First-principles data

niobium telluride Nb₅Te₄ [I4/m], neutral C in an interstitial position, 27-atom host supercell | DFT (LDA) | density of states within about 0.4 eV of the Fermi energy 0.621 states/eV per atom
B5AlSb6 [P3m1] | DFT (PBEsol) | density of states within about 0.4 eV of the Fermi energy 0.109 states/eV per atom
Ir-Al-Cu compound IrAl₅Cu [P6̄m2] | DFT (PBEsol) | density of states within about 0.4 eV of the Fermi energy 0.405 states/eV per atom
IrO2 [P42/mnm], W substituting for Ir, 1 in 8 | DFT (PBEsol) | density of states within about 0.4 eV of the Fermi energy 0.457 states/eV per atom
Cu2SnBi [P-6m2], In substituting for Sn, 1 in 8 | AM05 (remark: doubtful) | density of states within about 0.4 eV of the Fermi energy 0.399 states/eV per atom
Li2ZnGe [F-43m], In substituting for Zn, 1 in 8 | DFT (PBE) (remark: doubtful) | density of states within about 0.4 eV of the Fermi energy 0.158 states/eV per atom
ordered PdSi₀.₂₅Ge₀.₇₅ [P2₁/m] | DFT (r2SCAN) | density of states within about 0.4 eV of the Fermi energy 0.267 states/eV per atom
Ti3CoNi4Si4 [Pm], neutral Ni vacancy (site 4 of 4), 24-atom cell | DFT (r2SCAN) | density of states within about 0.4 eV of the Fermi energy 0.729 states/eV per atom
titanium cobalt germanide TiCo₆Ge₆ [P6/mmm] | DFT (PBE) | density of states within about 0.4 eV of the Fermi energy 0.838 states/eV per atom
TaNb2W3C5 [Cm] | DFT (r2SCAN) | density of states within about 0.4 eV of the Fermi energy 0.364 states/eV per atom
Hf1 S2 Te2 Zr1 [Pm] | DFT (LDA) | density of states within about 0.4 eV of the Fermi energy 0.220 states/eV per atom
jacutingaite (Pt₂HgSe₃), Au-for-Pt substitution (6-fold site), with 8.33% gold | DFT (r2SCAN) | density of states within about 0.4 eV of the Fermi energy 0.178 states/eV per atom
Ni-Cu compound Ni₂Cu₃ [R3̄m], Pt-for-Ni substitution, with 25% platinum | DFT (PBEsol) | density of states within about 0.4 eV of the Fermi energy 0.794 states/eV per atom | spin polarization near the Fermi level -13.37 %
tantalum molybdenum nitride Ta₃Mo₃N₄ [P4mm] | DFT (PBEsol) | density of states within about 0.4 eV of the Fermi energy 0.330 states/eV per atom
LiTi2S4 [Fd-3m], neutral S-on-Li antisite, 28-atom cell | GFN1-xTB (tight binding) (remark: doubtful) | density of states within about 0.4 eV of the Fermi energy 0.993 states/eV per atom
tungsten germanide W₂Ge₃ [I4/mmm], neutral vacancy on the Ge sublattice (14-fold site), 25-atom host supercell | SCAN | density of states within about 0.4 eV of the Fermi energy 0.551 states/eV per atom
ZnHgB4C2Si2 [Pm] | AM05 | density of states within about 0.4 eV of the Fermi energy 0.121 states/eV per atom
lanthanum iridium silicide LaIrSi₃ [I4mm] | r2SCAN+SOC | density of states within about 0.4 eV of the Fermi energy 0.290 states/eV per atom
Hg2 Sb2 Te5 [P3̄m1] | DFT (LDA) | density of states within about 0.4 eV of the Fermi energy 0.326 states/eV per atom
Hf8N5 [P-4m2], P substituting for N (site 3 of 4), 1 in 10 | r2SCAN+rVV10 | density of states within about 0.4 eV of the Fermi energy 0.434 states/eV per atom
zirconium nitride Zr₂N [P4₂/mnm], Sn-for-Zr substitution, 1 of 16 replaced | DFT (PBE) | density of states within about 0.4 eV of the Fermi energy 0.524 states/eV per atom
chromium manganese boride CrMnB₂ [Amm2], neutral antisite Mn on the Cr sublattice, 24-atom host supercell | DFT (PBEsol) | density of states within about 0.4 eV of the Fermi energy 0.765 states/eV per atom | spin polarization near the Fermi level 24.02 % | M_tot per cell 11.46 μB | largest on-site spin moment 1.571 μB
tantalum vanadium nitride TaVN₂ [P6̄] | rev-vdW-DF2 | density of states within about 0.4 eV of the Fermi energy 0.227 states/eV per atom
C1 Ge2 Si4 [Cm], Ga-for-Ge substitution (next to 2 Ge and 2 Si), with 8.33% gallium | DFT (r2SCAN) | density of states within about 0.4 eV of the Fermi energy 0.063 states/eV per atom
titanium niobium aluminum carbide Ti₃Nb₃Al₂C₄ [P3̄m1] | rSCAN | density of states within about 0.4 eV of the Fermi energy 0.301 states/eV per atom
ordered GaAs₀.₅Sb₀.₅ [R3m], neutral vacancy on the Ga sublattice (next to 4 As), 32-atom host supercell | r2SCAN+D3(BJ)-ATM | density of states within about 0.4 eV of the Fermi energy 0.233 states/eV per atom
I1 Si2 Y3 [P3̄m1], Sb-for-Si substitution, 1 of 8 replaced | DFT (PBE) | density of states within about 0.4 eV of the Fermi energy 0.270 states/eV per atom
Ge1 Si1 W1 [C2/m] | r2SCAN+SOC | density of states within about 0.4 eV of the Fermi energy 0.159 states/eV per atom
Pd | DFT (LDA) (remark: doubtful) | density of states within about 0.4 eV of the Fermi energy 1.576 states/eV per atom
nickeline (NiAs) [P6₃/mmc], (112̄0) facet, film thickness 3.6 Å | DFT (r2SCAN) | density of states within about 0.4 eV of the Fermi energy 0.505 states/eV per atom
Nb2W2CN3 [Pm], neutral N vacancy (site 3 of 3), 24-atom cell | DFT (r2SCAN) | density of states within about 0.4 eV of the Fermi energy 0.277 states/eV per atom
W-Mo-Cu-Al compound WMoCuAl₅ [P4/mmm] | SCAN | density of states within about 0.4 eV of the Fermi energy 0.108 states/eV per atom